Calculated properties

- potassium scandium ruthenium oxide K4Sc3RuO8 [No. 166]: r²SCAN electron mass (in the ab plane) 36 m_e, electron mass (along c) 42 m_e